Computed values

Nb1 S5 Te1 W2, two-dimensional structure by r2SCAN (remark: doubtful) -> WF 5.35 eV
Cu2 V1 [No. 191], (10-11) surface, 10.0-Å-thick slab by r2SCAN -> WF 4.59 eV
WIrRh, (010) film, about 9 Å thick (on the ordered crystal's own axes), with Ni for the outermost Ir by HSE06 -> WF 4.69 eV
BaYPt2 [P4/mmm], (110) surface, 7.5 Å film by MS-PBEl -> WF 2.47 eV
Ir5 Ta1 [No. 65], (1 0 0) surface, 3.9-Å-thick slab by r2SCAN -> WF 5.07 eV
Bi1 Sb1 Sr1 Zn1 [No. 139], (1 0 0) surface, 11.2-Å-thick slab by r2SCAN -> WF 3.97 eV
Au1 Ba2 Mg1, (110)-oriented film, approximately 8 Å thick, indexed in the ordered unit cell, with Ag on the outermost Au sites by r2SCAN -> WF 2.38 eV
UIr3 [Pm-3m], (111) surface, 4.6 Å film by MVS -> WF 3.82 eV
B1 Mg2 Pd2 Pt4, (101)-oriented film, approximately 9 Å thick, {111} in cubic notation, with mercury replacing the outermost magnesium by r2SCAN -> WF 5.11 eV
Ca1 Sr4 Zn1 [No. 123], (1 1 0) surface, 11.1-Å-thick slab by v2-sregTM -> WF 2.71 eV
P1 Ru2 Si1 Sr1 [No. 107], (1 0 0) surface, 6.2-Å-thick slab by PBEsol -> WF 3.93 eV
ZrAu [P4/nmm], (001) surface, 12.6 Å film by r2SCAN+SOC -> WF 3.93 eV
Nb1 Ni1 Sn1 [No. 216], (1 1 0) surface, 6.3-Å-thick slab by PBEsol -> WF 4.58 eV
Mg3 Y1 Zn3 [No. 176], (0001) surface, 9.1-Å-thick slab by HSE06 -> WF 3.65 eV
Ir1 Nb3 Pt2 [No. 123], (1 0 1) surface, 5.5-Å-thick slab by PBEsol -> WF 4.62 eV
P2 Pd7 Sn1 [No. 69], (1 1 0) surface, 5.9-Å-thick slab by r2SCAN -> WF 4.53 eV